Compound & Symmetry & Method & Remark & Energy of mixing ΔE$_{mix}$ (reference states: Sr$_4$SnS$_5$ and Ba$_4$SnS$_5$, both in space group I4/m) [meV/atom] \\
\hline
barium strontium tin sulfide (Ba$_2$Sr$_2$SnS$_5$) & #8 & GGA-PBEsol & doubtful: the cell and its end members may not have kept one structure & 11.09 \\